DFT results

When neodymium iron gold silicide (NdFeAuSi₃) (space group No. 187) is calculated with DFT (PBE), the magnetic moment per atom is 0.56 μ_B/atom.
We ran DFT (PBE) on GeTiN2 (space group R-3m) (at 15 GPa) (remark: doubtful) and found that its DOS within ~0.2 eV of EF is 0.164 states/eV per atom.
When ordered Sn₀.₅Ge₀.₅O₂ (space group No. 65) (+1.6% [100] uniaxial strain) is calculated with rigid-ion Morse (force field), the average volume per atom is 10.7 Å³ per atom.
We ran r2SCAN meta-GGA on In₂Al₂S₅O (space group No. 5) (-2% [100] uniaxial strain) and found that its orientationally averaged effective hole mass (harmonic average) is 0.678 m_e, its strain energy is 2.462 meV/atom and its σ_uniaxial (tensile > 0) is -2.233 GPa.
We ran r2SCAN meta-GGA on ordered Al₀.₅Ga₀.₅N (space group No. 123) and found that its bulk elastic modulus is 261 GPa.
When Ga₅P₂Bi₃ (space group No. 44) ((100) in-plane biaxial strain of -4.5%, no out-of-plane cell relaxation) is calculated with DFT (PBE), the ⟨dNN⟩ is 2.464 Å, the minimum distance from Bi to its nearest neighbors is 2.645 Å and the longest Bi bond length in the first coordination shell is 2.696 Å.
We ran DFT (PBEsol) on WMoN2 (space group P3m1) (+2.25% uniaxial strain along [0001]) and found that its frequency of the lowest Γ-point optical mode (negative values denote imaginary frequencies) is 92.95 cm⁻¹.
We ran MACE-MPA-0 (machine-learned potential) on AuCu₂SbO₄ (space group No. 10) (remark: without LO-TO splitting) and found that its maximum zone-center phonon frequency (no LO-TO splitting) is 393 cm⁻¹.